First-principles data

According to r2SCAN, SnC in P3m1 (+2.4% isotropic strain within the (0001) plane) has a min. optical phonon freq. at Γ (imag. as negative) of 38.09 1/cm.